Calculated properties

Formula	Space group	Functional	Lattice parameter along the a axis [angstrom]	Cell length c [angstrom]	Mass per unit volume [g/cc]	Mean nearest-neighbour distance [angstrom]	Minimum distance from V to its nearest neighbors [angstrom]	Maximum distance from V to its first-shell neighbors [angstrom]
S2Se2VZr	P-3m1, trigonal	PBE+D3(BJ)	3.490	11.37	5.040	2.529	2.410	2.410